DFT results

[r2SCAN] O-site N with added H close to the a-Al2O3/a-InGaZnO4 interface, in the amorphous InGaZnO4, 6.5 Å away from interface 1 (remark: one site in one model; includes a wider rearrangement of the stack; its depth differs with its charge; not checked against measurements): binding energy (positive if bound) relative to a free H atom (charge +1 before and after) = 2.53 eV
[HSE06] Zn on Ga's site with added H near the interface of Al2O3 on GaN(0001), 3.4 Å inside GaN from interface 1, Al2O3/GaN on the (0001) Ga face (remark: one site in one model; not checked against measurements): binding energy (positive if bound) relative to a free H atom (charge 0 before and after) = 3.90 eV, binding energy (positive if bound) relative to a free H atom (Fermi level at the VBM of GaN) = 3.90 eV, binding energy (positive if bound) relative to a free H atom (Fermi level at mid-gap of GaN) = 2.64 eV, binding energy (positive if bound) relative to a free H atom (Fermi level at the CBM of GaN) = 1.03 eV
[r2SCAN] Si on As's site with added H near the interface of Al2O3 on As-terminated In0.5Ga0.5As(001), in the In0.5Ga0.5As, 3.8 Å away from interface 1 with Al2O3, top (001) face, arsenic termination (remark: one site in one model; not checked against measurements): binding energy (positive if bound) relative to a free H atom (Fermi level at the VBM of In0.5Ga0.5As) = 2.48 eV, binding energy (positive if bound) relative to a free H atom (Fermi level at mid-gap of In0.5Ga0.5As) = 2.38 eV, binding energy (positive if bound) relative to a free H atom (Fermi level at the CBM of In0.5Ga0.5As) = 2.29 eV
[HISS] a Ga dangling bond (backed by three N) with added H near the interface of Si3N4 on the polar faces of Al0.25Ga0.75N, 0.6 Å into the Al0.25Ga0.75N from interface 1, the metal face, (0001), of Al0.25Ga0.75N against Si3N4 (remark: one site in one model; a lower structure may be missing; not checked against measurements): binding energy (positive if bound) relative to a free H atom (Fermi level at mid-gap of Al0.25Ga0.75N) = 2.50 eV
[r2SCAN+rVV10] sulfur vacancy with an added hydrogen atom near the interface of amorphous HfO2 deposited on monolayer MoS2, d = 1.5 Å from interface 1 into ML MoS2 (remark: one site in one model; a nearby site is lower; a lower state of another sort isn't counted; a broken-symmetry spin state; the passivant doesn't stay bonded at the defect; its depth differs with its charge; not checked against measurements): binding energy (positive if bound) relative to a free H atom (charge -1 before and after) = 3.05 eV, binding energy (positive if bound) relative to a free H atom (Fermi level at the CBM of monolayer MoS2) = 3.05 eV
[HSE06] H-decorated V_Si near the Si2N2O/Si(001) interface, in the silicon, 3.5 Å away from interface 1 (remark: one site in one model; a nearby site is lower; a lower state of another sort isn't counted; a broken-symmetry spin state; not checked against measurements): binding energy (positive if bound) relative to a free H atom (charge -1 before and after) = 3.27 eV
[HISS] H-decorated O vacancy near the interface of amorphous HfO2 on amorphous Al2O3, in the amorphous HfO2, 1.9 Å away from interface 1 (remark: one site in one model; the defect moves or rebonds away from this site; a lower structure may be missing; the passivant doesn't stay bonded at the defect; a nearby site is lower; a lower state of another sort isn't counted; includes a wider rearrangement of the stack; its depth differs with its charge; not checked against measurements): binding energy (positive if bound) relative to a free H atom (charge +2 before and after) = -1.07 eV
[HSE06] near-interfacial B_Si defect with H incorporated in HfO2-on-Si(001), 0.0 Å deep in a-HfO2 from interface 1 (top (001) surface of Si) (remark: one site in one model; includes a wider rearrangement of the stack; the passivant doesn't stay bonded at the defect; not checked against measurements): binding energy (positive if bound) relative to a free H atom (Fermi level at the VBM of Si) = 3.43 eV, binding energy (positive if bound) relative to a free H atom (Fermi level at mid-gap of Si) = 2.87 eV
[HSE06] a Si vacancy with added H near the interface of nitrided SiO2 on 4H-SiC(11-20), 2.2 Å into the 4H-SiC from interface 1 (remark: one site in one model; the defect moves or rebonds away from this site; the passivant doesn't stay bonded at the defect; includes a wider rearrangement of the stack; its depth differs with its charge; not checked against measurements): binding energy (positive if bound) relative to a free H atom (charge +2 before and after) = 2.31 eV
[HISS] •In≡P2O dangling bond with an added H, near the Al2O3/InP(001) interface with In termination, in the InP layer, 0.3 Å from its lower cation-terminated (001) boundary with Al2O3 (interface 2) (remark: one site in one model; the defect moves or rebonds away from this site; a lower structure may be missing; not checked against measurements): binding energy (positive if bound) relative to a free H atom (Fermi level at mid-gap of InP) = 1.72 eV, binding energy (positive if bound) relative to a free H atom (Fermi level at the CBM of InP) = 2.57 eV
[HSE06] O-site N with added H close to the a-Al2O3/a-InGa3Zn2O8 interface, in the amorphous InGa3Zn2O8, 2.5 Å away from interface 1 (remark: one site in one model; includes a wider rearrangement of the stack; the passivant doesn't stay bonded at the defect; not checked against measurements): binding energy (positive if bound) relative to a free H atom (charge +1 before and after) = 3.50 eV
[r2SCAN] O-site C with added H close to the a-SiO2/a-InGaZnO4 interface, in the amorphous SiO2, 1.2 Å away from interface 1 (remark: one site in one model; includes a wider rearrangement of the stack; an unsure charge correction; its depth differs with its charge; the passivant doesn't stay bonded at the defect; not checked against measurements): binding energy (positive if bound) relative to a free H atom (Fermi level at the VBM of amorphous InGaZnO4) = 3.60 eV
[r2SCAN] P on Si's site with added H near the interface of HfO2/SiO2 on Si(001), in the silicon, 3.1 Å away from interface 1 with SiO2, top (001) face (remark: one site in one model; not checked against measurements): binding energy (positive if bound) relative to a free H atom (charge +1 before and after) = 1.04 eV
[HSE06] B on Si's site with added H near the interface of pseudomorphic Si0.75Ge0.25 on Si(001), 3.4 Å into the Si from interface 1 (remark: one site in one model; not checked against measurements): binding energy (positive if bound) relative to a free H atom (Fermi level at the VBM of Si0.75Ge0.25) = 2.01 eV, binding energy (positive if bound) relative to a free H atom (Fermi level at mid-gap of Si0.75Ge0.25) = 1.55 eV, binding energy (positive if bound) relative to a free H atom (Fermi level at the CBM of Si0.75Ge0.25) = 1.10 eV
[HSE06] W on Ga's site with added H near the interface of amorphous Al2O3 on β-Ga2O3(-201), distance into β-Ga2O3 from interface 1: 7.0 Å (remark: one site in one model; not checked against measurements): binding energy (positive if bound) relative to a free H atom (charge 0 before and after) = 1.12 eV
[HSE06] near-interfacial Pt_Si defect with H incorporated in Si3N4-on-Si(001), in the silicon, 3.9 Å away from interface 1 (remark: one site in one model; not checked against measurements): binding energy (positive if bound) relative to a free H atom (Fermi level at the CBM of Si) = 2.43 eV
[r2SCAN] P vacancy with added H near the interface of pseudomorphic In0.5Ga0.5As on InP(001), in the InP, 2.3 Å away from interface 1 (remark: one site in one model; not checked against measurements): binding energy (positive if bound) relative to a free H atom (charge +2 before and after) = 2.92 eV, binding energy (positive if bound) relative to a free H atom (charge +1 before and after) = 1.96 eV, binding energy (positive if bound) relative to a free H atom (charge 0 before and after) = 2.57 eV, binding energy (positive if bound) relative to a free H atom (charge -1 before and after) = 2.10 eV, binding energy (positive if bound) relative to a free H atom (Fermi level at the VBM of In0.5Ga0.5As) = 2.22 eV, binding energy (positive if bound) relative to a free H atom (Fermi level at mid-gap of In0.5Ga0.5As) = 2.27 eV
[r2SCAN] H-decorated V_O near the interface between the (001) face of monoclinic HfO2 and amorphous SiO2, in the amorphous SiO2, 2.0 Å away from interface 1 (remark: one site in one model; the passivant doesn't stay bonded at the defect; includes a wider rearrangement of the stack; not checked against measurements): binding energy (positive if bound) relative to a free H atom (charge +2 before and after) = 0.49 eV, binding energy (positive if bound) relative to a free H atom (Fermi level at the VBM of monoclinic HfO2) = 4.67 eV
[r2SCAN] P on Si's site with added H near the interface of SiO2 on Si0.75Ge0.25(001) strained to Si, 3.5 Å into the Si0.75Ge0.25 from interface 1 (remark: one site in one model; the passivant doesn't stay bonded at the defect; not checked against measurements): binding energy (positive if bound) relative to a free H atom (Fermi level at the VBM of Si0.75Ge0.25) = 1.21 eV, binding energy (positive if bound) relative to a free H atom (Fermi level at mid-gap of Si0.75Ge0.25) = 1.49 eV, binding energy (positive if bound) relative to a free H atom (Fermi level at the CBM of Si0.75Ge0.25) = 1.78 eV
[r2SCAN] a Si vacancy with added H near the interface of Si4O5N2 on Si(001), 1.0 Å into the Si from interface 1 (remark: one site in one model; its rebonding leaves an atom further out short of a bond; the passivant doesn't stay bonded at the defect; not checked against measurements): binding energy (positive if bound) relative to a free H atom (charge +2 before and after) = 2.10 eV
[HISS] Hf on Zn's site with added H near the interface of amorphous Al2O3 on amorphous InGaZn4O7, 2.3 Å into the amorphous InGaZn4O7 from interface 1 (remark: one site in one model; its depth differs with its charge; not checked against measurements): binding energy (positive if bound) relative to a free H atom (Fermi level at the VBM of amorphous InGaZn4O7) = 5.13 eV, binding energy (positive if bound) relative to a free H atom (Fermi level at mid-gap of amorphous InGaZn4O7) = 3.43 eV
[HISS] O-site C with added H close to the a-HfO2/a-InGaZn4O7 interface, in the amorphous InGaZn4O7, 3.7 Å away from interface 1 (remark: one site in one model; includes a wider rearrangement of the stack; an unsure charge correction; the passivant doesn't stay bonded at the defect; not checked against measurements): binding energy (positive if bound) relative to a free H atom (Fermi level at mid-gap of amorphous InGaZn4O7) = 4.73 eV, binding energy (positive if bound) relative to a free H atom (Fermi level at the CBM of amorphous InGaZn4O7) = 3.03 eV
[HISS] Ga dangling bond with three N back-bonds plus an added H atom near the interface between Si3N4 and the polar faces of GaN, 0.6 Å inside GaN from interface 1, Si3N4/GaN on the (0001) Ga face (remark: one site in one model; a lower structure may be missing; the passivant doesn't stay bonded at the defect; the defect moves or rebonds away from this site; not checked against measurements): binding energy (positive if bound) relative to a free H atom (Fermi level at the CBM of GaN) = 3.72 eV
[HSE06] near-interface V_O–H defect in the o-Hf0.5Zr0.5O2(100)/a-SiO2 stack, 0.3 Å from interface 2, on the orthorhombic Hf0.5Zr0.5O2 side (remark: one site in one model; the defect moves or rebonds away from this site; the passivant doesn't stay bonded at the defect; a nearby site is lower; a lower state of another sort isn't counted; includes a wider rearrangement of the stack; its depth differs with its charge; not checked against measurements): binding energy (positive if bound) relative to a free H atom (Fermi level at the VBM of orthorhombic Hf0.5Zr0.5O2) = 4.80 eV, binding energy (positive if bound) relative to a free H atom (Fermi level at mid-gap of orthorhombic Hf0.5Zr0.5O2) = 2.01 eV
[r2SCAN] C substituting for O, with extra H, close to the interface of amorphous Al2O3 with bixbyite-type In2O3(001), in the amorphous Al2O3, 0.4 Å away from interface 1 (remark: one site in one model; the defect moves or rebonds away from this site; the passivant doesn't stay bonded at the defect; a nearby site is lower; a lower state of another sort isn't counted; includes a wider rearrangement of the stack; an unsure charge correction; its depth differs with its charge; not checked against measurements): binding energy (positive if bound) relative to a free H atom (Fermi level at the VBM of bixbyite In2O3) = 4.48 eV
[r2SCAN] H-decorated O vacancy near the interface of amorphous ZrO2 on amorphous Al2O3, in the amorphous ZrO2, 0.6 Å away from interface 1 (remark: one site in one model; a lower structure may be missing; the passivant doesn't stay bonded at the defect; includes a wider rearrangement of the stack; its depth differs with its charge; not checked against measurements): binding energy (positive if bound) relative to a free H atom (charge +2 before and after) = 1.21 eV
[HISS] N on Si's site with added H near the interface of nitrided SiO2 on Si(001), in the silicon, 2.6 Å away from interface 1 (remark: one site in one model; includes a wider rearrangement of the stack; the passivant doesn't stay bonded at the defect; not checked against measurements): binding energy (positive if bound) relative to a free H atom (charge 0 before and after) = 3.93 eV, binding energy (positive if bound) relative to a free H atom (Fermi level at mid-gap of Si) = 3.93 eV
[HSE06+D3(BJ)] an S vacancy with added H near the interface of amorphous Al2O3 on monolayer MoS2, 1.5 Å into the monolayer MoS2 from interface 1 (remark: one site in one model; a broken-symmetry spin state; not checked against measurements): binding energy (positive if bound) relative to a free H atom (charge -1 before and after) = 2.85 eV
[HSE06] an O vacancy with added H near the interface of amorphous HfO2 on amorphous InGaZnO4, 1.1 Å into the amorphous HfO2 from interface 1 (remark: one site in one model; the defect moves or rebonds away from this site; a lower state of another sort isn't counted; a lower structure may be missing; the passivant doesn't stay bonded at the defect; its depth differs with its charge; not checked against measurements): binding energy (positive if bound) relative to a free H atom (charge +2 before and after) = -0.23 eV
[r2SCAN] an N vacancy with added H near the interface of Al2SiO5 on GaN(0001), 1.5 Å into the GaN from interface 1, the Ga face, (0001), of GaN against Al2SiO5 (remark: one site in one model; includes a wider rearrangement of the stack; its depth differs with its charge; not checked against measurements): binding energy (positive if bound) relative to a free H atom (charge -1 before and after) = 2.03 eV
[HISS] H-decorated O vacancy near the interface of amorphous La2O3 on amorphous SiO2, in the amorphous SiO2, 6.0 Å away from interface 1 (remark: one site in one model; the passivant doesn't stay bonded at the defect; includes a wider rearrangement of the stack; its depth differs with its charge; not checked against measurements): binding energy (positive if bound) relative to a free H atom (Fermi level at the VBM of amorphous La2O3) = 7.64 eV